Computed values

crystal  symmetry  theory  result
TaZr3  Pmmn  r2SCAN  plasma frequency 3.92 eV; rms Fermi velocity 3.81 ×10⁵ m/s; resistivity times mean free path 13.3 ×10⁻¹⁶ Ω m²; lowest plasma frequency 3.85 eV; highest plasma frequency 3.97 eV; resistivity times mean free path along best axis 12.6 ×10⁻¹⁶ Ω m²
Pd3Zr  Pm-3m  r2SCAN  plasma frequency 2.62 eV; rms Fermi velocity 4.11 ×10⁵ m/s; resistivity times mean free path 39.0 ×10⁻¹⁶ Ω m²
RhNiBaAs2  I-4m2  r2SCAN  plasma frequency 4.27 eV; rms Fermi velocity 4.29 ×10⁵ m/s; resistivity times mean free path 12.4 ×10⁻¹⁶ Ω m²; lowest plasma frequency 3.10 eV; highest plasma frequency 4.74 eV; resistivity times mean free path along best axis 9.73 ×10⁻¹⁶ Ω m²
SnNi6Si  P4/mmm  r2SCAN  plasma frequency 1.96 eV; rms Fermi velocity 1.87 ×10⁵ m/s; resistivity times mean free path 29.0 ×10⁻¹⁶ Ω m²; lowest plasma frequency 1.94 eV; highest plasma frequency 2.01 eV; resistivity times mean free path along best axis 25.6 ×10⁻¹⁶ Ω m²
Ir5Hf4Mg  P4/mmm  r2SCAN  plasma frequency 5.44 eV; rms Fermi velocity 6.17 ×10⁵ m/s; resistivity times mean free path 10.6 ×10⁻¹⁶ Ω m²; lowest plasma frequency 1.43 eV; highest plasma frequency 6.59 eV; resistivity times mean free path along best axis 7.25 ×10⁻¹⁶ Ω m²
AgLa5Te4  Immm  r²SCAN+rVV10  plasma frequency 2.20 eV; rms Fermi velocity 3.14 ×10⁵ m/s; resistivity times mean free path 35.1 ×10⁻¹⁶ Ω m²; lowest plasma frequency 1.48 eV; highest plasma frequency 2.71 eV; resistivity times mean free path along best axis 23.9 ×10⁻¹⁶ Ω m²
InMg3Ca6  P2_1/m  r2SCAN  plasma frequency 2.43 eV; rms Fermi velocity 3.26 ×10⁵ m/s; resistivity times mean free path 29.9 ×10⁻¹⁶ Ω m²; lowest plasma frequency 2.16 eV; highest plasma frequency 2.62 eV; resistivity times mean free path along best axis 25.4 ×10⁻¹⁶ Ω m²
W3O8  Cmmm  r²SCAN+U  plasma frequency 3.12 eV; rms Fermi velocity 7.83 ×10⁵ m/s; resistivity times mean free path 40.8 ×10⁻¹⁶ Ω m²; lowest plasma frequency 1.11 eV; highest plasma frequency 5.15 eV; resistivity times mean free path along best axis 15.4 ×10⁻¹⁶ Ω m²
PdYSrSe3  Cmcm  r2SCAN  plasma frequency 1.91 eV; rms Fermi velocity 2.34 ×10⁵ m/s; resistivity times mean free path 34.0 ×10⁻¹⁶ Ω m²; lowest plasma frequency 1.24 eV; highest plasma frequency 2.49 eV; resistivity times mean free path along best axis 20.1 ×10⁻¹⁶ Ω m²
Zr9Mo4Rh  P63/mmc  r2SCAN  plasma frequency 2.13 eV; rms Fermi velocity 2.02 ×10⁵ m/s; resistivity times mean free path 24.1 ×10⁻¹⁶ Ω m²; lowest plasma frequency 2.13 eV; highest plasma frequency 2.14 eV; resistivity times mean free path along best axis 23.3 ×10⁻¹⁶ Ω m²
Mn8CrSc3  P1  r2SCAN  plasma frequency 0.90 eV; rms Fermi velocity 0.87 ×10⁵ m/s; resistivity times mean free path 56.9 ×10⁻¹⁶ Ω m²; lowest plasma frequency 0.82 eV; highest plasma frequency 0.99 eV; resistivity times mean free path along best axis 47.2 ×10⁻¹⁶ Ω m²
Bi4ScYLa2  P2/m  r²SCAN+rVV10  plasma frequency 1.62 eV; rms Fermi velocity 5.24 ×10⁵ m/s; resistivity times mean free path 102 ×10⁻¹⁶ Ω m²; lowest plasma frequency 1.55 eV; highest plasma frequency 1.75 eV; resistivity times mean free path along best axis 89.2 ×10⁻¹⁶ Ω m²
CoCu  P-3m1  r2SCAN  plasma frequency 5.37 eV; rms Fermi velocity 4.47 ×10⁵ m/s; resistivity times mean free path 8.83 ×10⁻¹⁶ Ω m²; lowest plasma frequency 3.24 eV; highest plasma frequency 6.16 eV; resistivity times mean free path along best axis 6.82 ×10⁻¹⁶ Ω m²
W4Fe3N8  C2/m  r2SCAN  plasma frequency 2.29 eV; rms Fermi velocity 2.76 ×10⁵ m/s; resistivity times mean free path 29.0 ×10⁻¹⁶ Ω m²; lowest plasma frequency 1.02 eV; highest plasma frequency 2.93 eV; resistivity times mean free path along best axis 19.2 ×10⁻¹⁶ Ω m²
Ti2Zr3Ge3  P6_3/mcm  r2SCAN  plasma frequency 2.54 eV; rms Fermi velocity 3.19 ×10⁵ m/s; resistivity times mean free path 25.3 ×10⁻¹⁶ Ω m²; lowest plasma frequency 2.32 eV; highest plasma frequency 2.94 eV; resistivity times mean free path along best axis 18.4 ×10⁻¹⁶ Ω m²
Rh4InS8  F-43m  r2SCAN  plasma frequency 1.37 eV; rms Fermi velocity 1.37 ×10⁵ m/s; resistivity times mean free path 39.0 ×10⁻¹⁶ Ω m²
Sr2Ge3Si  Fmmm  r2SCAN  plasma frequency 3.84 eV; rms Fermi velocity 6.31 ×10⁵ m/s; resistivity times mean free path 22.5 ×10⁻¹⁶ Ω m²; lowest plasma frequency 2.66 eV; highest plasma frequency 4.70 eV; resistivity times mean free path along best axis 16.8 ×10⁻¹⁶ Ω m²
Ir2GeSb  Pmc21  r2SCAN  plasma frequency 3.64 eV; rms Fermi velocity 7.71 ×10⁵ m/s; resistivity times mean free path 29.1 ×10⁻¹⁶ Ω m²; lowest plasma frequency 2.67 eV; highest plasma frequency 4.93 eV; resistivity times mean free path along best axis 15.6 ×10⁻¹⁶ Ω m²
InNi5Te  P4/mmm  r2SCAN  plasma frequency 3.53 eV; rms Fermi velocity 3.30 ×10⁵ m/s; resistivity times mean free path 14.2 ×10⁻¹⁶ Ω m²; lowest plasma frequency 3.28 eV; highest plasma frequency 3.98 eV; resistivity times mean free path along best axis 12.0 ×10⁻¹⁶ Ω m²
SrRhIr  Imma  r2SCAN  plasma frequency 3.94 eV; rms Fermi velocity 3.50 ×10⁵ m/s; resistivity times mean free path 13.3 ×10⁻¹⁶ Ω m²; lowest plasma frequency 3.52 eV; highest plasma frequency 4.53 eV; resistivity times mean free path along best axis 9.97 ×10⁻¹⁶ Ω m²
Pt2BiO4  I4_1/a  r2SCAN  plasma frequency 2.49 eV; rms Fermi velocity 3.20 ×10⁵ m/s; resistivity times mean free path 31.6 ×10⁻¹⁶ Ω m²; lowest plasma frequency 0.63 eV; highest plasma frequency 3.02 eV; resistivity times mean free path along best axis 22.6 ×10⁻¹⁶ Ω m²
Ga5Co2Y4  P2/m  r2SCAN  plasma frequency 2.95 eV; rms Fermi velocity 3.45 ×10⁵ m/s; resistivity times mean free path 22.2 ×10⁻¹⁶ Ω m²; lowest plasma frequency 1.92 eV; highest plasma frequency 4.16 eV; resistivity times mean free path along best axis 12.3 ×10⁻¹⁶ Ω m²
Pt4PdB  C2/c  r2SCAN  plasma frequency 4.68 eV; rms Fermi velocity 4.21 ×10⁵ m/s; resistivity times mean free path 10.5 ×10⁻¹⁶ Ω m²; lowest plasma frequency 4.27 eV; highest plasma frequency 4.97 eV; resistivity times mean free path along best axis 9.43 ×10⁻¹⁶ Ω m²
LaNiRhSb2  P4/nmm  r2SCAN  plasma frequency 3.07 eV; rms Fermi velocity 4.67 ×10⁵ m/s; resistivity times mean free path 26.8 ×10⁻¹⁶ Ω m²; lowest plasma frequency 2.38 eV; highest plasma frequency 3.37 eV; resistivity times mean free path along best axis 21.7 ×10⁻¹⁶ Ω m²
Ru3Sc3Pa  R3m  r2SCAN  plasma frequency 1.45 eV; rms Fermi velocity 1.84 ×10⁵ m/s; resistivity times mean free path 47.7 ×10⁻¹⁶ Ω m²; lowest plasma frequency 1.35 eV; highest plasma frequency 1.49 eV; resistivity times mean free path along best axis 45.9 ×10⁻¹⁶ Ω m²
Pd4YSi  Cmmm  r2SCAN  plasma frequency 4.66 eV; rms Fermi velocity 5.64 ×10⁵ m/s; resistivity times mean free path 13.9 ×10⁻¹⁶ Ω m²; lowest plasma frequency 3.76 eV; highest plasma frequency 5.39 eV; resistivity times mean free path along best axis 10.6 ×10⁻¹⁶ Ω m²
NiCo2Y2B6  Cmmm  r2SCAN  plasma frequency 3.24 eV; rms Fermi velocity 3.55 ×10⁵ m/s; resistivity times mean free path 17.6 ×10⁻¹⁶ Ω m²; lowest plasma frequency 2.82 eV; highest plasma frequency 3.64 eV; resistivity times mean free path along best axis 13.7 ×10⁻¹⁶ Ω m²
Pd2SrBa3  C2/m  r²SCAN+rVV10  plasma frequency 1.98 eV; rms Fermi velocity 3.83 ×10⁵ m/s; resistivity times mean free path 50.5 ×10⁻¹⁶ Ω m²; lowest plasma frequency 1.92 eV; highest plasma frequency 2.01 eV; resistivity times mean free path along best axis 47.9 ×10⁻¹⁶ Ω m²
HfPTe  Immm  r2SCAN  plasma frequency 1.06 eV; rms Fermi velocity 3.89 ×10⁵ m/s; resistivity times mean free path 177 ×10⁻¹⁶ Ω m²; lowest plasma frequency 0.94 eV; highest plasma frequency 1.21 eV; resistivity times mean free path along best axis 151 ×10⁻¹⁶ Ω m²
RuLaB4  Pbam  r2SCAN  plasma frequency 2.18 eV; rms Fermi velocity 4.16 ×10⁵ m/s; resistivity times mean free path 44.3 ×10⁻¹⁶ Ω m²; lowest plasma frequency 2.09 eV; highest plasma frequency 2.23 eV; resistivity times mean free path along best axis 40.6 ×10⁻¹⁶ Ω m²
CuK3F7  P4/mbm  r2SCAN  plasma frequency 0.34 eV; rms Fermi velocity 0.33 ×10⁵ m/s; resistivity times mean free path 164 ×10⁻¹⁶ Ω m²; lowest plasma frequency 0.22 eV; highest plasma frequency 0.39 eV; resistivity times mean free path along best axis 140 ×10⁻¹⁶ Ω m²
Ir5Ta4Hf  P4/mmm  r2SCAN  plasma frequency 6.75 eV; rms Fermi velocity 6.35 ×10⁵ m/s; resistivity times mean free path 7.40 ×10⁻¹⁶ Ω m²; lowest plasma frequency 6.29 eV; highest plasma frequency 6.97 eV; resistivity times mean free path along best axis 6.69 ×10⁻¹⁶ Ω m²